When FeCl2 (R-3m) is measured, the formation enthalpy is -341.8 kJ/mol (lawrencite, 298 K). When CdCl2-type iron dichloride is calculated with r²SCAN+rVV10, the formation enthalpy is -1.15 eV/atom.